## quartz-type germanium dioxide, Ge-site Mg, charge +2, spin 2, about C1 symmetry, nucleus: Ge with 4 O at 1.74 to 1.80 Å, 1.8 Å from the atom with the most spin
DFT-HSE06 results
remark: a lower, rearranged state exists; the ground state is unsure; the isotropic part lacks core polarization
smallest-magnitude principal value of the ⁷³Ge hyperfine tensor: 6.04 MHz
principal HFCC A(⁷³Ge), intermediate in magnitude: 6.10 MHz
germanium-73 hyperfine interaction along the principal axis of strongest coupling: 6.22 MHz

## cubic Y2O3 [Ia-3], Ge on Y's site next to N on O's site, charge +3, spin 1/2, on the Y site with 6 O at a mean 2.28 Å, about C1 symmetry, nucleus: Ge with 4 O at 1.85 to 1.94 Å and 1 N at 1.90 Å, part of the defect, 1.9 Å from the atom with the most spin
DFT-HSE06 results
remark: the isotropic part lacks core polarization
smallest-magnitude principal value of the ⁷³Ge hyperfine tensor: 21.8 MHz
principal HFCC A(⁷³Ge), intermediate in magnitude: 22.1 MHz
germanium-73 hyperfine interaction along the principal axis of strongest coupling: 23.5 MHz

## zinc-blende Si₀.₅Ge₀.₅, Si-site Ta, an ordered alloy, charge 0, spin 1/2, about D2d symmetry, nucleus: Ge with 4 Si at 2.40 Å, 8.21 Å from the atom with the most spin, mean of 8 alike
DFT-HSE06 results
remark: the isotropic part lacks core polarization
smallest-magnitude principal value of the ⁷³Ge hyperfine tensor: -0.47 MHz
principal HFCC A(⁷³Ge), intermediate in magnitude: -0.48 MHz
germanium-73 hyperfine interaction along the principal axis of strongest coupling: -0.54 MHz